r2SCAN meta-GGA gives LiBiSe2 (space group P-3m1, No. 164) a volume of 24.5 Å³ per atom.

rev-vdW-DF2 gives nitrogen pentachloride (NCl5) (space group R3m, No. 160) a density of 2.20 g/cm³ and an energy above competing phases of 319 meV/atom.

r2SCAN meta-GGA predicts that Bi3O4Cl (space group P4/mmm, No. 123) has a formation energy of -1.35 eV per atom.

HSEsol predicts that HfIBr2 (space group Pm, No. 6) has a volume of 35.5 Å³ per atom.

r2SCAN meta-GGA gives LuFe2Co (space group R-3m, No. 166) a largest atomic moment of 2.70 μB, a magnetisation of 1.18 T, a size of the spin polarisation at Fermi level of 29 % and a lead of parallel spins over the best other order of 103 meV per magnetic atom.

r2SCAN meta-GGA gives infinite-layer SrFeO2 a bulk modulus of 119 GPa.

the learned potential PET-MAD, at its own relaxed structure and not DFT's predicts that Ta3W5HgTe (space group P4/nmm, No. 129) has a volume, as a learned potential alone relaxes it of 19.01 Å³ per atom, a formation energy, as a learned potential alone relaxes it of -0.060 eV per atom and an energy above rivals, as a learned potential alone relaxes it of 70 meV per atom.

r2SCAN meta-GGA gives SrLaFe2O6 (space group R-3) a theoretical band gap of 0.07 eV.

PBE linear response, mean field predicts that Fe3Ni (space group R-3m) (transition: Curie) has a mean-field Curie temperature by linear response of 1540 K.

r2SCAN meta-GGA predicts that rock-salt manganous sulfide has a rise of pressure for each kelvin at fixed volume and 300 K by r2SCAN of 3.59 MPa/K.

r2SCAN+U gives Li4Fe3O7 (space group C2, No. 5) a formation energy of -1.84 eV per atom.

GGA-PBE gives Li2Ca2(CO3)3 (space group Cm, No. 8) a density of 2.39 g/cm³, an energy above competing phases of 35 meV/atom and a cohesive energy of 5.77 eV/atom.

HSE06 hybrid DFT gives ZnPtTe2Br2 (space group P3m1, No. 156) a theoretical band gap of 0.82 eV.

PET-MAD, on a structure that it relaxed and DFT didn't gives the (0001) face of tellurantimony (diantimony tritelluride) an adsorption energy of O by a learned potential, which relaxed the structure of 1.89 eV.

HSE06 hybrid DFT predicts that NaInS2 (space group R-3m, No. 166) has a net magnetic moment of 0.00 μB per atom.

r2SCAN meta-GGA predicts that CaB8O7N4 (space group P1, No. 1) has a bulk modulus of 86 GPa.

PBEsol, on the structure from r2SCAN+rVV10 predicts that Tl2AgTaS4 (space group C2/c, No. 15) has an electronic permittivity in PBEsol of 6.71.

r2SCAN meta-GGA gives Cr2V3Se6 (space group R-3) a theoretical band gap of 0.41 eV.

r2SCAN+rVV10 gives SrCuScS3 (space group Cmcm) a formation energy of -1.89 eV per atom.

G₀W₀@r2SCAN predicts that lithium tetrathiophosphate (Li3PS4) (space group Pmn2_1, No. 31) (start: r²SCAN) has a least direct gap by G0W0 from r2SCAN of 4.92 eV and an excess of the least direct gap over the band gap by G0W0 from r2SCAN of 0.00 eV.

r2SCAN meta-GGA gives CoNi (space group P-6m2, No. 187) a net magnetic moment of 1.28 μB per atom. In the lab, CoNi (Fm-3m) shows a saturation moment per atom of 1.2 μB (extrapolated to 0 K and infinite field, magnetic induction).

r2SCAN meta-GGA predicts that ZrCuSi2 (space group P4/nmm, No. 129) has a net magnetic moment of 0.00 μB per atom.

vdW-DF3-opt2 gives erbium trichloride (ErCl3) (space group C2/m, No. 12) a volume of 28.8 Å³ per atom.

HSE06 hybrid DFT predicts that KSb(AsO4)2 (space group P-3, No. 147) has a theoretical least direct gap of 4.59 eV.